{"compound": "K3Mg2PaS6", "space_group": "C2/m", "method": "r²SCAN shifted to the HSE06 gap", "static refractive index n(0)": 2.12, "ion-clamped dielectric constant": 4.49, "refractive index at 589 nm": 2.21, "optical birefringence (λ → ∞)": 0.086, "589 nm birefringence": 0.113, "Abbe number Vd": 16}
{"compound": "Na2NiV2O4F6·2H2O", "space_group": "P21/c", "method": "r²SCAN+U", "average electron effective mass [m_e]": 7.70}
{"compound": "YAg(SO4)2", "space_group": "R-3", "method": "r2SCAN meta-GGA", "mh* (ab plane) [m_e]": 8.4, "mh* along c [m_e]": 18}
{"compound": "ScAlF6", "space_group": "R-3", "method": "r²SCAN shifted to the HSE06 gap", "photon energy hν at the 1 per micron onset of direct absorption [eV]": 9.42, "theoretical onset energy in excess of the band gap Eg [eV]": 0.01, "photon energy hν at the 10 per micron onset of direct absorption [eV]": 9.49, "direct optical absorption coefficient α at λ = 589 nm [per μm]": 0.00, "ideal PCE at 0.5 μm absorber thickness (direct transitions only) [%]": 0.0}
{"compound": "C8H6F8N4O8", "space_group": "P2_1/c", "method": "r²SCAN+rVV10 shifted to the HSE06 gap", "photon energy hν at the 1 per micron onset of direct absorption [eV]": 6.13, "theoretical onset energy in excess of the band gap Eg [eV]": 0.40, "photon energy hν at the 10 per micron onset of direct absorption [eV]": 6.19, "direct optical absorption coefficient α at λ = 589 nm [per μm]": 0.00, "ideal PCE at 0.5 μm absorber thickness (direct transitions only) [%]": 0.0}
{"compound": "Ag3GaAl6", "space_group": "P-3m1", "method": "r2SCAN meta-GGA", "E_form [eV/atom]": 0.0}
{"compound": "LaPtSn3", "space_group": "Cmmm", "method": "r2SCAN meta-GGA", "average Bader charge of La [e]": 1.53, "average Bader charge of Pt [e]": -1.42, "average Bader charge of Sn [e]": -0.03}
{"compound": "LiEuBi", "space_group": "Pnma", "method": "r²SCAN+rVV10", "occupied Bi 6p band centre relative to EF [eV]": -2.42}